DFT results

polar orthorhombic hafnium oxide in Pca2₁, pair made of carbon substituting for oxygen and tantalum substituting for hafnium, C1-symmetric defect at the 4-fold O site, q = -1 by HSE06 at r2SCAN's lattice -> C-Ta bond distance at the defect site 1.921 Å